HSE06 predicts that Ru_Hf in HfO2 (Pca21) has a zero phonon line (electron capture at charge 0) of 3.51 eV, a relaxation energy (electron capture at charge 0) of 1.01 eV, a mean phonon energy (electron capture at charge 0) of 72 meV, a lower bound on the Huang Rhys factor (electron capture at charge 0) of 14.0, a classical barrier to nonradiative capture (electron capture at charge 0) of 1.56 eV and an emission peak if radiative (electron capture at charge 0) of 2.51 eV. r2SCAN with HSE06 band edges gives K_Ba in BaGe2O5 (Cmce) (remark: further charges may be stable) a zero phonon line (electron capture at charge 0) of 2.78 eV, a relaxation energy (electron capture at charge 0) of 1.28 eV, a mean phonon energy (electron capture at charge 0) of 54 meV, a lower bound on the Huang Rhys factor (electron capture at charge 0) of 23.5, a classical barrier to nonradiative capture (electron capture at charge 0) of 0.44 eV and an emission peak if radiative (electron capture at charge 0) of 1.50 eV. HSE06 predicts that V_C in 6H-SiC (P63mc) (Wyck. 2b, frac. coords. 1/3 2/3 0.04) (remark: further charges may be stable) has a zero phonon line (hole capture at charge +1) of 1.71 eV, a relaxation energy (hole capture at charge +1) of 0.61 eV, a mean phonon energy (hole capture at charge +1) of 64 meV, a lower bound on the Huang Rhys factor (hole capture at charge +1) of 9.5, a classical barrier to nonradiative capture (hole capture at charge +1) of 0.50 eV and an emission peak if radiative (hole capture at charge +1) of 1.10 eV. r2SCAN with HSE06 band edges predicts that N on O's site in La2SiO5 (P21/c) (site 4e at 0.29 0.07 0.37) has a zero phonon line (electron capture at charge 0) of 4.20 eV, a relaxation energy (electron capture at charge 0) of 1.22 eV, a mean phonon energy (electron capture at charge 0) of 57 meV, a lower bound on the Huang Rhys factor (electron capture at charge 0) of 21.4, a classical barrier to nonradiative capture (electron capture at charge 0) of 1.81 eV and an emission peak if radiative (electron capture at charge 0) of 2.97 eV.